barium digermanate in Cmce, orthorhombic was studied in r2SCAN, harmonic, where its frequency of the lowest-lying optic mode at the Brillouin-zone centre (r²SCAN, imaginary taken as negative) equals 46 cm⁻¹, its largest vibrational wavenumber at the Brillouin-zone centre (r2SCAN, LO shift omitted) equals 890 cm⁻¹, its softest cell-doubling zone-boundary phonon in r2SCAN (imaginary frequencies given as negative) equals 28 cm⁻¹, its largest imaginary phonon frequency (r2SCAN, given as negative, 0 if none) equals 0 cm⁻¹, its highest frequency in the r²SCAN phonon dispersion equals 890 cm⁻¹ and its mean vibrational frequency from the r²SCAN functional equals 377 cm⁻¹.
GeLi<sub>2</sub>PbS<sub>4</sub> in I-42m, tetragonal was studied in r2SCAN, harmonic, where its frequency of the lowest-lying optic mode at the Brillouin-zone centre (r²SCAN, imaginary taken as negative) equals 13 cm⁻¹, its largest vibrational wavenumber at the Brillouin-zone centre (r2SCAN, LO shift omitted) equals 391 cm⁻¹, its softest cell-doubling zone-boundary phonon in r2SCAN (imaginary frequencies given as negative) equals -8 cm⁻¹, its largest imaginary phonon frequency (r2SCAN, given as negative, 0 if none) equals -18 cm⁻¹ and its highest frequency in the r²SCAN phonon dispersion equals 440 cm⁻¹.
AlGa<sub>2</sub>InO<sub>6</sub> in Pna2<sub>1</sub>, orthorhombic was studied in r2SCAN, harmonic, where its frequency of the lowest-lying optic mode at the Brillouin-zone centre (r²SCAN, imaginary taken as negative) equals 43 cm⁻¹, its largest vibrational wavenumber at the Brillouin-zone centre (r2SCAN, LO shift omitted) equals 783 cm⁻¹, its softest cell-doubling zone-boundary phonon in r2SCAN (imaginary frequencies given as negative) equals 35 cm⁻¹, its largest imaginary phonon frequency (r2SCAN, given as negative, 0 if none) equals 0 cm⁻¹, its highest frequency in the r²SCAN phonon dispersion equals 787 cm⁻¹ and its mean vibrational frequency from the r²SCAN functional equals 397 cm⁻¹.
TlAg6F12 in R-3 was studied in r2SCAN, harmonic, where its frequency of the lowest-lying optic mode at the Brillouin-zone centre (r²SCAN, imaginary taken as negative) equals 37 cm⁻¹, its largest vibrational wavenumber at the Brillouin-zone centre (r2SCAN, LO shift omitted) equals 456 cm⁻¹, its softest cell-doubling zone-boundary phonon in r2SCAN (imaginary frequencies given as negative) equals -22 cm⁻¹, its largest imaginary phonon frequency (r2SCAN, given as negative, 0 if none) equals -22 cm⁻¹ and its highest frequency in the r²SCAN phonon dispersion equals 456 cm⁻¹.
Si<sub>3</sub>Sr<sub>2</sub>Zn in Fmmm, orthorhombic was studied in r2SCAN, harmonic, where its frequency of the lowest-lying optic mode at the Brillouin-zone centre (r²SCAN, imaginary taken as negative) equals 82 cm⁻¹, its largest vibrational wavenumber at the Brillouin-zone centre (r2SCAN, LO shift omitted) equals 435 cm⁻¹, its softest cell-doubling zone-boundary phonon in r2SCAN (imaginary frequencies given as negative) equals 58 cm⁻¹, its largest imaginary phonon frequency (r2SCAN, given as negative, 0 if none) equals 0 cm⁻¹, its highest frequency in the r²SCAN phonon dispersion equals 435 cm⁻¹ and its mean vibrational frequency from the r²SCAN functional equals 191 cm⁻¹.
In<sub>2</sub>Ir in Fddd, orthorhombic was studied in r2SCAN, harmonic, where its frequency of the lowest-lying optic mode at the Brillouin-zone centre (r²SCAN, imaginary taken as negative) equals -28 cm⁻¹, its largest vibrational wavenumber at the Brillouin-zone centre (r2SCAN, LO shift omitted) equals 213 cm⁻¹, its softest cell-doubling zone-boundary phonon in r2SCAN (imaginary frequencies given as negative) equals 21 cm⁻¹, its largest imaginary phonon frequency (r2SCAN, given as negative, 0 if none) equals -28 cm⁻¹ and its highest frequency in the r²SCAN phonon dispersion equals 213 cm⁻¹.
Within r2SCAN, harmonic, Ho<sub>2</sub>O<sub>7</sub>Pt<sub>2</sub> pyrochlore (element: Ho) is found to have a frequency of the lowest-lying optic mode at the Brillouin-zone centre (r²SCAN, imaginary taken as negative) of 79 cm⁻¹, a largest vibrational wavenumber at the Brillouin-zone centre (r2SCAN, LO shift omitted) of 696 cm⁻¹, a softest cell-doubling zone-boundary phonon in r2SCAN (imaginary frequencies given as negative) of 70 cm⁻¹, a largest imaginary phonon frequency (r2SCAN, given as negative, 0 if none) of 0 cm⁻¹, a highest frequency in the r²SCAN phonon dispersion of 707 cm⁻¹ and a mean vibrational frequency from the r²SCAN functional of 373 cm⁻¹.
MgN<sub>4</sub>Ti<sub>3</sub> in Cmmm, orthorhombic was studied in r2SCAN, harmonic, where its frequency of the lowest-lying optic mode at the Brillouin-zone centre (r²SCAN, imaginary taken as negative) equals 184 cm⁻¹, its largest vibrational wavenumber at the Brillouin-zone centre (r2SCAN, LO shift omitted) equals 681 cm⁻¹, its softest cell-doubling zone-boundary phonon in r2SCAN (imaginary frequencies given as negative) equals 112 cm⁻¹, its largest imaginary phonon frequency (r2SCAN, given as negative, 0 if none) equals 0 cm⁻¹, its highest frequency in the r²SCAN phonon dispersion equals 681 cm⁻¹ and its mean vibrational frequency from the r²SCAN functional equals 409 cm⁻¹.
Ba<sub>4</sub>O<sub>10</sub>Zr<sub>3</sub> in I4/mmm, tetragonal was studied in r2SCAN, harmonic, where its frequency of the lowest-lying optic mode at the Brillouin-zone centre (r²SCAN, imaginary taken as negative) equals 56 cm⁻¹, its largest vibrational wavenumber at the Brillouin-zone centre (r2SCAN, LO shift omitted) equals 697 cm⁻¹, its softest cell-doubling zone-boundary phonon in r2SCAN (imaginary frequencies given as negative) equals 29 cm⁻¹, its largest imaginary phonon frequency (r2SCAN, given as negative, 0 if none) equals 0 cm⁻¹, its highest frequency in the r²SCAN phonon dispersion equals 790 cm⁻¹ and its mean vibrational frequency from the r²SCAN functional equals 268 cm⁻¹.
GeO<sub>8</sub>Pb<sub>3</sub> in Immm, orthorhombic was studied in r2SCAN, harmonic, where its frequency of the lowest-lying optic mode at the Brillouin-zone centre (r²SCAN, imaginary taken as negative) equals 48 cm⁻¹, its largest vibrational wavenumber at the Brillouin-zone centre (r2SCAN, LO shift omitted) equals 695 cm⁻¹, its softest cell-doubling zone-boundary phonon in r2SCAN (imaginary frequencies given as negative) equals 30 cm⁻¹, its largest imaginary phonon frequency (r2SCAN, given as negative, 0 if none) equals 0 cm⁻¹, its highest frequency in the r²SCAN phonon dispersion equals 710 cm⁻¹ and its mean vibrational frequency from the r²SCAN functional equals 325 cm⁻¹.
Within r2SCAN, harmonic, sodalite-type Al<sub>6</sub>Ca<sub>4</sub>O<sub>12</sub>Te is found to have a frequency of the lowest-lying optic mode at the Brillouin-zone centre (r²SCAN, imaginary taken as negative) of 48 cm⁻¹, a largest vibrational wavenumber at the Brillouin-zone centre (r2SCAN, LO shift omitted) of 914 cm⁻¹, a softest cell-doubling zone-boundary phonon in r2SCAN (imaginary frequencies given as negative) of 23 cm⁻¹, a largest imaginary phonon frequency (r2SCAN, given as negative, 0 if none) of 0 cm⁻¹, a highest frequency in the r²SCAN phonon dispersion of 929 cm⁻¹ and a mean vibrational frequency from the r²SCAN functional of 414 cm⁻¹.
Within r2SCAN, harmonic, Zr2NiSi in P21/m is found to have a frequency of the lowest-lying optic mode at the Brillouin-zone centre (r²SCAN, imaginary taken as negative) of 108 cm⁻¹, a largest vibrational wavenumber at the Brillouin-zone centre (r2SCAN, LO shift omitted) of 350 cm⁻¹, a softest cell-doubling zone-boundary phonon in r2SCAN (imaginary frequencies given as negative) of 66 cm⁻¹, a largest imaginary phonon frequency (r2SCAN, given as negative, 0 if none) of 0 cm⁻¹, a highest frequency in the r²SCAN phonon dispersion of 353 cm⁻¹ and a mean vibrational frequency from the r²SCAN functional of 192 cm⁻¹.